{"formula": "ordered W0.5Mo0.5Si2", "sg": "C2/m", "xc": "RPBE", "average DOS within approximately ±0.4 eV of the Fermi level [states/eV per atom]": 0.129}
{"formula": "MnAsS3", "case": "2D form", "xc": "BLYP", "remark": "not the ground state", "electron work function [eV]": 4.9}